Simulation summary

With DFT (r2SCAN), we obtain for the (01-15) face of Al2Zr5N3 (aluminum zirconium nitride) [No. 166] a surface energy per unit area of 1.70 J/m^2.

With r2SCAN+rVV10, we obtain for AgHg2AlSe4 (silver mercury aluminum selenide) [No. 121] a net spin moment of 0.00 μB per atom.